Simulation summary

DFT (r2SCAN) gives NbAm3O6 [P21/c] an average Bader volume per Am atom of 18.9 Å³, an average Bader volume per Nb atom of 9.2 Å³ and an average Bader volume per O atom of 13.1 Å³.

DFT (r2SCAN) gives Ga2In2Au4Ca3 [P-3m1] an absorptive part of the interband relative permittivity at 0.5 eV of 63, an absorptive part of the interband relative permittivity at 0.75 eV of 31, an absorptive part of the interband relative permittivity at 1 eV of 19, an absorptive part of the interband relative permittivity at 1.25 eV of 19, an absorptive part of the interband relative permittivity at 1.5 eV of 23 and an absorptive part of the interband relative permittivity at 2 eV of 19.

r2SCAN+rVV10 shifted to the HSE06 gap predicts that C7H6O2 [P21/c] has a refractive index extrapolated to infinite wavelength of 1.82, an electronic part of the relative permittivity (εel) of 3.33, a n(589 nm) of 1.90, an optical birefringence (λ → ∞) of 0.521, a birefringence at 589 nm of 0.601 and an Abbe coefficient of 15.

DFT (r2SCAN) gives Mo4Li2O13 [P-1] a per-atom electron population of the occupied Mo(4d) states of 3.4, a VBM-referenced center of mass of the occupied Mo 4d partial DOS of -4.14 eV, a per-atom electron population of the occupied O(2p) states of 4.7 and a VBM-referenced center of mass of the occupied O 2p partial DOS of -2.55 eV.

DFT (r2SCAN) predicts that YHfRhIr [F-43m] has a Fermi-level DOS including spin-orbit effects of 0.61 per eV per atom and an E_coh (SOC) of 6.31 eV per atom.

r2SCAN+U+rVV10 predicts that VCaNaCl6 [P-31c] has a ΔE_hull of 12 meV per atom and a volumetric mass density of 2.46 g/cm3.

DFT (r2SCAN) gives Zr2La2O5Se2 [I4/mmm] a me* of 0.80 mₑ.

r2SCAN+U gives IrFeSrO6 [P312] a me* of 4.70 mₑ.

DFT (r2SCAN) predicts that Mo2Sc5C7 [Cmmm] has a 44 component of the elastic stiffness tensor in Voigt notation of 123 GPa, a 55 component of the elastic stiffness tensor in Voigt notation of 55.5 GPa and a 66 component of the elastic stiffness tensor in Voigt notation of 87.9 GPa.

r2SCAN shifted to the HSE06 gap gives LaKF4 [Pnma] an index of refraction along a at a wavelength of 589 nm of 1.50, a refractive index along the b axis at 589 nm of 1.52 and an index of refraction for c-polarized light (589 nm) of 1.51.

DFT (r2SCAN) gives AuPt9Zr2 [P4/mmm] a free-carrier plasma energy without interband screening of 4.33 eV, a minimum unscreened plasma energy over polarizations of 3.42 eV, a solar absorptance at zero transmittance of 39 %, a visible light transmission (VLT) through a 10 nm film of 11 %, a spectral width of the hyperbolic regime of 0.00 eV and a mean interband ε″ (800–2500 nm) of 31.

r2SCAN shifted to the HSE06 gap predicts that SnLaSbO6 [P312] has a refractive index extrapolated to infinite wavelength of 1.87, an electronic part of the relative permittivity (εel) of 3.50, a n(589 nm) of 1.90, an optical birefringence (λ → ∞) of 0.027, a birefringence at 589 nm of 0.028 and an Abbe coefficient of 44.